DFT results

PbSeSn4Te4 (I4/mmm, tetragonal) / SCAN (remark: doubtful: it includes the strain energy of another functional's geometry) / enthalpy of formation -0.3 eV/atom
Cl4CsInK2 (P2/m, monoclinic) / HSE06 hybrid DFT / enthalpy of formation -1.8 eV/atom
LaPbPd (P63mc, hexagonal) / optPBE-vdW / enthalpy of formation -0.7 eV/atom
Al3CuNiRu (P4mm, tetragonal) / DFT (PBEsol) / enthalpy of formation -0.5 eV/atom
Ga4NP2As (Pmm2) / r2SCAN meta-GGA / enthalpy of formation -0.4 eV/atom
Ta3Nb5Au2 (Amm2) / HSE06 hybrid DFT / enthalpy of formation -0.1 eV/atom
Ca3Se2Te (P-3m1) / HSE06 hybrid DFT / enthalpy of formation -2.1 eV/atom
Bi4S3SeTe2 (Pm, monoclinic) / r2SCAN+D3(BJ) / enthalpy of formation -0.4 eV/atom
Al3Ni2W (P4/mmm, tetragonal) / PET-OMat-S (machine-learned potential) / enthalpy of formation -0.4 eV/atom
Cu2NiSe4Si (Fmm2, orthorhombic) / HSE06 hybrid DFT (remark: doubtful: it includes the strain energy of another functional's geometry) / enthalpy of formation -0.4 eV/atom
Hf2NbSi (P4/mmm, tetragonal) / HSE06 hybrid DFT / enthalpy of formation -0.4 eV/atom
CaGeIn4Se8 (R3m, rhombohedral) / r2SCAN meta-GGA / enthalpy of formation -0.8 eV/atom
AlGa3P3As (R3m) / r2SCAN meta-GGA / enthalpy of formation -0.5 eV/atom
AuKTe2 (P4/mbm, tetragonal) / DFT (PBEsol) / enthalpy of formation -0.5 eV/atom
Si4GePt3 (R3) / DFT (PBEsol) / enthalpy of formation -0.2 eV/atom
La2PtCuGe2 (P-6m2) / SOGGA / enthalpy of formation -0.9 eV/atom
CoMnSi4 (P4/mmm, tetragonal) / HSE06 hybrid DFT / enthalpy of formation -0.1 eV/atom
Cd3S2Te2Zn (Fmm2, orthorhombic) / PET-OMAD-S (machine-learned potential) / enthalpy of formation -0.5 eV/atom
Cl3Cs2FH2 (Fmm2, orthorhombic) / HSE06 hybrid DFT / enthalpy of formation -1.6 eV/atom
CHfNZr (Pmma, orthorhombic) / PET-MAD-S 1.6 (machine-learned potential) / enthalpy of formation -1.5 eV/atom
CuIr2Mg6 (P-3m1, trigonal) / SCAN / enthalpy of formation -0.3 eV/atom
S3Se4Sn8Te (R3m, rhombohedral) / PET-MAD-S 1.6 (machine-learned potential) / enthalpy of formation -0.4 eV/atom
AuCuHgS4Sn (I-4, tetragonal) / HSE06 hybrid DFT / enthalpy of formation -0.3 eV/atom
La4SbAs3 (Pm-3m) / PET-OMAD-S (machine-learned potential) / enthalpy of formation -1.3 eV/atom